Calculated properties

cubic ZrIrSb (No. 216), (001) in-plane biaxial strain of -3.6%, no out-of-plane cell relaxation by DFT (LDA) → energy relative to the unstrained cell 72.01 meV/atom, mean in-plane stress, positive in tension -16.98 GPa
HfTiO6 (Pm) by r2SCAN+D3(BJ) → density 6.235 g/cm³, mean distance to the nearest neighbour 1.773 Å, lattice constant a 3.971 Å, lattice constant b 3.085 Å, lattice constant c 7.063 Å, β of the conventional cell 97.23 °
trigonal W3MoS3Se5 (No. 156), biaxially strained by +1% in the (0001) plane by HSE06+D3(BJ) → calculated band gap 0.88 eV
monoclinic ordered Cd0.75Zn0.25Se (No. 8) by DFT (LDA) → elastic Debye temperature 203.6 K
trigonal ZrNiAuAl (No. 164) by DFT-PBEsol → phonon-limited resistivity at 300 K 36.2 μΩ cm
monoclinic PbNb2O6 (lead metaniobate) (No. 12), biaxially strained by -3% in the (001) plane by DFT-PBEsol → energy relative to the unstrained cell 15.82 meV/atom, mean in-plane stress, positive in tension -5.703 GPa
hexagonal NaYO2 (sodium yttrium oxide) (No. 194), +2% [11-20] uniaxial strain, lateral dimensions fixed by r2SCAN+SOC → energy relative to the unstrained cell 3.864 meV/atom, uniaxial stress, positive in tension 4.336 GPa
hexagonal KBrCl2 (No. 194), in the RbBrCl2 lattice by DFT-PBEsol (remark: without LO-TO splitting) → highest zone-center phonon frequency 298 cm-1
monoclinic C2F6S (No. 11), at p = 3 GPa by r2SCAN+rVV10 → calculated smallest direct gap 5.454 eV
MgY2O4 (Imma) by DFT-PBEsol (remark: without LO-TO splitting) → highest zone-center phonon frequency 649 cm-1
HgGa2Se4 (P-42m) by DFT-PBEsol → lowest optical phonon at the zone centre (negative if imaginary) 43.31 cm⁻¹
Co2CuAl (I4/mmm) by DFT-PBEsol (remark: without LO-TO splitting) → highest zone-center phonon frequency 344 cm-1
trigonal ordered Hf0.75Zr0.25Se2 (No. 164) by r2SCAN+rVV10 → formation energy -1.55 eV/atom
Ba3SiO (Imma) by DFT-PBEsol → highest zone-centre vibration of the computed cell 309.9 cm⁻¹
Pd5Sn (R32) by DFT (r2SCAN) → resistivity from phonons at 300 K (in the basal plane) 7.335 μΩ cm, resistivity from phonons at 300 K (along c) 16.61 μΩ cm, electron-phonon coupling constant λ 0.177, electrons' mean free path at 300 K 13.14 nm
monoclinic ZrIr2Co (No. 12) by DFT-PBEsol → volume 14.4 Å³/atom